Calculated properties

Pca2₁ Hf₀.₅Zr₀.₅O₂ with 6.25% Sc on cation sites, compensated by vacancies on 1.56% of O sites, (001) film, +2% biaxial strain, Hf₁₅Zr₁₅Sc₂O₆₃ SQS cell, homogeneous polarization switching via the tetragonal phase | r2SCAN+rVV10 (remark: the tetragonal structure is distorted) | mean distance moved by the anions relative to the cations 0.504 Å | effective charge per anion over the polarisation reversal path -1.87 e